First-principles data

initially clean Si(111)-(2×2) adatom–rest-atom surface after adsorption of 15.6 F atoms per nm², removal of one surface atom as SiF4(g), in-plane supercell area: 1.53 nm2 by HSE06//r²SCAN+rVV10 (remark: not checked against measurements; a rebuilt layer, which a real surface needn't reach; an upper bound) => ΔE_rem (minimum over sites found, any ligands supplied by the surface) 1.65 eV
initially bare cubic TaN(100), after replacing 2.6 N per nm² by 3 F each, removal of one surface atom as TaF(g), in-plane supercell area: 0.77 nm2 by RPBE//r²SCAN+rVV10 (remark: not checked against measurements; an upper bound; its electronic state is in doubt; r2SCAN+rVV10's magnetism here may be an artefact; the starting surface has a lower form) => ΔE_rem (minimum over sites found, any ligands supplied by the surface) 6.65 eV
initially clean Rh(111) after adsorption of 12.1 Br atoms per nm², removal of one surface atom as RhBr3(g), in-plane supercell area: 0.75 nm2 by rev-vdW-DF2//r²SCAN+rVV10 (remark: not checked against measurements; a rebuilt layer, which a real surface needn't reach; an upper bound; r2SCAN+rVV10's magnetism here may be an artefact) => ΔE_rem (minimum over sites found, any ligands supplied by the surface) 2.58 eV
initially bare α-Al2O3(0001), after replacing 5.1 O per nm² by 2 F each, removal of one surface atom as AlF3(g), 1.37 nm² cell by RPBE//r²SCAN+rVV10 (remark: not checked against measurements; an upper bound) => ΔE_rem (minimum over sites found, any ligands supplied by the surface) 2.61 eV
Cl-capped Ge(100)-(2×1) dimer surface, one Cl per dimer atom, after F substitution of 6.3 Cl per square nanometre, removal of one surface atom as GeF4(g), in-plane supercell area: 1.28 nm2 by RPBE//r²SCAN+rVV10 (remark: not checked against measurements; an upper bound) => ΔE_rem (minimum over sites found, any ligands supplied by the surface) 2.51 eV
4H-SiC(000-1) terminated by one H per top-layer C atom, after adsorption of 3.1 HCl nm⁻², removal of one surface atom as SiCl3(g), in-plane supercell area: 0.98 nm2 by HSE06//r²SCAN+rVV10 (remark: not checked against measurements; a rebuilt layer, which a real surface needn't reach; an upper bound; on the hexagonally stacked one of this polytype's two terraces) => ΔE_rem (minimum over sites found, any ligands supplied by the surface) 3.14 eV
F-covered α-quartz SiO2(0001) (9.7 F nm⁻²) with 4.2 HF nm⁻² adsorbed, removal of one surface atom as H2O(g), in-plane supercell area: 1.44 nm2 by HSE06//r²SCAN+rVV10 (remark: not checked against measurements; a rebuilt layer, which a real surface needn't reach; an upper bound) => ΔE_rem (minimum over sites found, any ligands supplied by the surface) 0.63 eV
F-substituted TiO2-terminated tetragonal SrTiO3(001), initially bare, with 0.8 O per nm² each swapped for 2 F, removal of one surface atom as SrF2(g), in-plane supercell area: 1.21 nm2 by r²SCAN+rVV10 (remark: not checked against measurements; an upper bound) => ΔE_rem (minimum over sites found, any ligands supplied by the surface) 6.16 eV
Cl-covered ZrN(100) at a coverage of 19.1 Cl atoms/nm², starting from the clean surface, removal of one surface atom as Zr(g), in-plane supercell area: 0.84 nm2 by rev-vdW-DF2//r²SCAN+rVV10 (remark: not checked against measurements; a rebuilt layer, which a real surface needn't reach; an upper bound; its electronic state is in doubt; the slab may be too thin) => ΔE_rem (minimum over sites found, any ligands supplied by the surface) 12.12 eV
GaN(10-10), with one OH on each top Ga and one H on each top N, after adsorbing 8.1 HCl per nm², removal of one surface atom as GaCl3(g), 0.99 nm² cell by rev-vdW-DF2//r²SCAN+rVV10 (remark: not checked against measurements; a rebuilt layer, which a real surface needn't reach; an upper bound) => ΔE_rem (minimum over sites found, any ligands supplied by the surface) 1.65 eV
reconstructed fluorinated h-La2O3(0001) with F, after adsorption of 1.7 HF per nm², removal of one surface atom as LaF3(g), in-plane supercell area: 1.20 nm2 by RPBE//r²SCAN+rVV10 (remark: not checked against measurements; a rebuilt layer, which a real surface needn't reach; an upper bound) => ΔE_rem (minimum over sites found, any ligands supplied by the surface) 3.00 eV
bare ZrO2(001) (monoclinic, rearranged, 2.8 HCl adsorbed per nm²), removal of one surface atom as H2O(g), in-plane supercell area: 1.07 nm2 by RPBE//r²SCAN+rVV10 (remark: not checked against measurements; a rebuilt layer, which a real surface needn't reach; an upper bound) => ΔE_rem (minimum over sites found, any ligands supplied by the surface) 1.13 eV